Calculated properties

* selenium disulphide (SeS2) (space group C2, no. 5): MACE-MPA-0+D3(BJ) (machine-learned potential) (remark: doubtful: it relaxed to a cell whose proportions differ from the given one's by over 8%) enthalpy of mixing ΔH_mix with respect to pure P3221 selenium and P3221 sulfur 33.87 meV atom⁻¹
* Se2S (space group P1, no. 1): MACE-MPA-0+D3(BJ) (machine-learned potential) (remark: doubtful: it relaxed to a cell whose proportions differ from the given one's by over 8%) enthalpy of mixing ΔH_mix with respect to pure P3221 selenium and P3221 sulfur 29.53 meV atom⁻¹